Calculated properties

r2SCAN predicts that orthorhombic Y₅Co₂Al₂ (Pbam, #55) has a states at the Fermi level per eV per atom of its element (Y 4d) of 0.54, a states at the Fermi level per eV per atom of its element (Co 3d) of 0.49 and a states at the Fermi level per eV per atom of its element (Al 3p) of 0.34.

r2SCAN gives tetragonal Y₂PdAl (P4/mmm, #123) a states at the Fermi level per eV per atom of its element (Y 4d) of 0.58, a states at the Fermi level per eV per atom of its element (Pd 4d) of 0.19 and a states at the Fermi level per eV per atom of its element (Al 3p) of 0.36.

r2SCAN gives orthorhombic CoInPaS₃ (Cmcm, #63) a states at the Fermi level per eV per atom of its element (Co 3d) of 0.58, a states at the Fermi level per eV per atom of its element (In 5s) of 0.009, a states at the Fermi level per eV per atom of its element (In 5p) of 0.034, a states at the Fermi level per eV per atom of its element (Pa 6d) of 0.16, a states at the Fermi level per eV per atom of its element (Pa 5f) of 0.31 and a states at the Fermi level per eV per atom of its element (S 3p) of 0.052.

r2SCAN gives tetragonal Mg₃HfRh₄ (P4/mmm, #123) a states at the Fermi level per eV per atom of its element (Hf 5d) of 0.35 and a states at the Fermi level per eV per atom of its element (Rh 4d) of 0.38.

r2SCAN gives monoclinic Ca₈ZnGa₂ (C2/m, #12) a states at the Fermi level per eV per atom of its element (Ca 3d) of 0.29, a states at the Fermi level per eV per atom of its element (Zn 3d) of 0.005, a states at the Fermi level per eV per atom of its element (Ga 4s) of 0.004 and a states at the Fermi level per eV per atom of its element (Ga 4p) of 0.24.

r2SCAN predicts that cubic Ni₃Ge (Fm3̄m, #225) has a states at the Fermi level per eV per atom of its element (Ni 3d) of 0.71, a states at the Fermi level per eV per atom of its element (Ge 4s) of 0.042 and a states at the Fermi level per eV per atom of its element (Ge 4p) of 0.31.

r2SCAN predicts that orthorhombic Sr₄Pt₃Ag (Pmm2, #25) has a states at the Fermi level per eV per atom of its element (Sr 4d) of 0.24, a states at the Fermi level per eV per atom of its element (Pt 5d) of 0.087 and a states at the Fermi level per eV per atom of its element (Ag 4d) of 0.015.

r²SCAN+U gives rutile CrO₂ (P4₂/mnm, #136) a states at the Fermi level per eV per atom of its element (Cr 3d) of 0.18 and a states at the Fermi level per eV per atom of its element (O 2p) of 0.11.

r2SCAN gives LaNiRh2 (R-3m) a states at the Fermi level per eV per atom of its element (La 5d) of 0.24, a states at the Fermi level per eV per atom of its element (La 4f) of 0.046, a states at the Fermi level per eV per atom of its element (Ni 3d) of 0.70 and a states at the Fermi level per eV per atom of its element (Rh 4d) of 0.68.

r2SCAN gives tetragonal BaCu₂SnGe (P4/nmm, #129) a states at the Fermi level per eV per atom of its element (Ba 5d) of 0.51, a states at the Fermi level per eV per atom of its element (Cu 3d) of 0.17, a states at the Fermi level per eV per atom of its element (Sn 5s) of 0.089, a states at the Fermi level per eV per atom of its element (Sn 5p) of 0.44, a states at the Fermi level per eV per atom of its element (Ge 4s) of 0.040 and a states at the Fermi level per eV per atom of its element (Ge 4p) of 0.78.

r2SCAN predicts that IrIn5 (I4/mcm) has a states at the Fermi level per eV per atom of its element (Ir 5d) of 0.31, a states at the Fermi level per eV per atom of its element (In 5s) of 0.091 and a states at the Fermi level per eV per atom of its element (In 5p) of 0.30.

r2SCAN predicts that tetragonal RhPdAl (I4mm, #107) has a states at the Fermi level per eV per atom of its element (Rh 4d) of 0.69, a states at the Fermi level per eV per atom of its element (Pd 4d) of 0.31 and a states at the Fermi level per eV per atom of its element (Al 3p) of 0.21.

r2SCAN gives LaNb6Sn6 (Immm) a states at the Fermi level per eV per atom of its element (La 5d) of 0.12, a states at the Fermi level per eV per atom of its element (La 4f) of 0.055, a states at the Fermi level per eV per atom of its element (Nb 4d) of 0.44, a states at the Fermi level per eV per atom of its element (Sn 5s) of 0.017 and a states at the Fermi level per eV per atom of its element (Sn 5p) of 0.16.

r²SCAN+rVV10 predicts that monoclinic RbSn₄S₈ (C2/m, #12) has a states at the Fermi level per eV per atom of its element (Sn 5s) of 0.29, a states at the Fermi level per eV per atom of its element (Sn 5p) of 0.017 and a states at the Fermi level per eV per atom of its element (S 3p) of 0.20.

r2SCAN predicts that orthorhombic Ba₂Zn₃Al (Fmmm, #69) has a states at the Fermi level per eV per atom of its element (Ba 5d) of 1.12, a states at the Fermi level per eV per atom of its element (Zn 3d) of 0.009 and a states at the Fermi level per eV per atom of its element (Al 3p) of 1.06.

r2SCAN gives tetragonal CrRh₂Au (P4/mmm, #123) a states at the Fermi level per eV per atom of its element (Cr 3d) of 0.62, a states at the Fermi level per eV per atom of its element (Rh 4d) of 0.95 and a states at the Fermi level per eV per atom of its element (Au 5d) of 0.19.

r2SCAN gives orthorhombic Pd₁₄PtTe (Amm2, #38) a states at the Fermi level per eV per atom of its element (Pd 4d) of 1.30, a states at the Fermi level per eV per atom of its element (Pt 5d) of 1.25, a states at the Fermi level per eV per atom of its element (Te 5s) of 0.098 and a states at the Fermi level per eV per atom of its element (Te 5p) of 0.42.

r2SCAN gives hexagonal TaMnSi (P6̄2m, #189) a states at the Fermi level per eV per atom of its element (Ta 5d) of 0.55, a states at the Fermi level per eV per atom of its element (Mn 3d) of 0.74 and a states at the Fermi level per eV per atom of its element (Si 3p) of 0.12.

r2SCAN predicts that trigonal AgRhAsO₆ (P3̄1c, #163) has a states at the Fermi level per eV per atom of its element (Ag 4d) of 0.85, a states at the Fermi level per eV per atom of its element (Rh 4d) of 1.14, a states at the Fermi level per eV per atom of its element (As 4s) of 0.021, a states at the Fermi level per eV per atom of its element (As 4p) of 0.037 and a states at the Fermi level per eV per atom of its element (O 2p) of 0.36.

r²SCAN+rVV10 predicts that rhombohedral BaSrPtZn (R3m, #160) has a states at the Fermi level per eV per atom of its element (Ba 5d) of 0.60, a states at the Fermi level per eV per atom of its element (Sr 4d) of 0.52, a states at the Fermi level per eV per atom of its element (Pt 5d) of 0.15 and a states at the Fermi level per eV per atom of its element (Zn 3d) of 0.006.

r2SCAN gives orthorhombic VCr₃ (Cmcm, #63) a states at the Fermi level per eV per atom of its element (V 3d) of 0.87 and a states at the Fermi level per eV per atom of its element (Cr 3d) of 0.30.

r2SCAN gives monoclinic ZrAu₃Zn (C2/m, #12) a states at the Fermi level per eV per atom of its element (Zr 4d) of 0.56, a states at the Fermi level per eV per atom of its element (Au 5d) of 0.051 and a states at the Fermi level per eV per atom of its element (Zn 3d) of 0.006.

r²SCAN+rVV10 predicts that trigonal Cs₃Ag₂SrBr₉ (P3̄m1, #164) has a states at the Fermi level per eV per atom of its element (Ag 4d) of 0.63, a states at the Fermi level per eV per atom of its element (Sr 4d) of 0.083 and a states at the Fermi level per eV per atom of its element (Br 4p) of 0.33.

r2SCAN predicts that Y2ScCu2 (P4/mbm) has a states at the Fermi level per eV per atom of its element (Y 4d) of 1.09, a states at the Fermi level per eV per atom of its element (Sc 3d) of 1.35 and a states at the Fermi level per eV per atom of its element (Cu 3d) of 0.072.

r2SCAN predicts that tetragonal BaAuAl (P4/nmm, #129) has a states at the Fermi level per eV per atom of its element (Ba 5d) of 0.72, a states at the Fermi level per eV per atom of its element (Au 5d) of 0.076 and a states at the Fermi level per eV per atom of its element (Al 3p) of 0.51.

r2SCAN predicts that monoclinic YTi₂Pd₈ (C2/m, #12) has a states at the Fermi level per eV per atom of its element (Y 4d) of 0.51, a states at the Fermi level per eV per atom of its element (Ti 3d) of 1.17 and a states at the Fermi level per eV per atom of its element (Pd 4d) of 0.21.

r2SCAN gives tetragonal IrPd₄Zn₅ (P4/mmm, #123) a states at the Fermi level per eV per atom of its element (Ir 5d) of 0.25, a states at the Fermi level per eV per atom of its element (Pd 4d) of 0.17 and a states at the Fermi level per eV per atom of its element (Zn 3d) of 0.008.

r2SCAN predicts that hexagonal Zr₉Re₄B (P6₃/mmc, #194) has a states at the Fermi level per eV per atom of its element (Zr 4d) of 0.68, a states at the Fermi level per eV per atom of its element (Re 5d) of 0.46 and a states at the Fermi level per eV per atom of its element (B 2p) of 0.11.

r2SCAN gives tetragonal Nb₅Mo₄Ir (P4/mmm, #123) a states at the Fermi level per eV per atom of its element (Nb 4d) of 0.36, a states at the Fermi level per eV per atom of its element (Mo 4d) of 0.52 and a states at the Fermi level per eV per atom of its element (Ir 5d) of 0.67.

r2SCAN predicts that tetragonal La₂AuAl₇ (P4mm, #99) has a states at the Fermi level per eV per atom of its element (La 5d) of 0.35, a states at the Fermi level per eV per atom of its element (La 4f) of 0.086, a states at the Fermi level per eV per atom of its element (Au 5d) of 0.032 and a states at the Fermi level per eV per atom of its element (Al 3p) of 0.16.

r2SCAN predicts that monoclinic YRuIn (P2₁/m, #11) has a states at the Fermi level per eV per atom of its element (Y 4d) of 0.46, a states at the Fermi level per eV per atom of its element (Ru 4d) of 0.74, a states at the Fermi level per eV per atom of its element (In 5s) of 0.060 and a states at the Fermi level per eV per atom of its element (In 5p) of 0.39.

r²SCAN+rVV10 gives monoclinic SrHf₄S₈ (C2/m, #12) a states at the Fermi level per eV per atom of its element (Sr 4d) of 0.13, a states at the Fermi level per eV per atom of its element (Hf 5d) of 0.78 and a states at the Fermi level per eV per atom of its element (S 3p) of 0.093.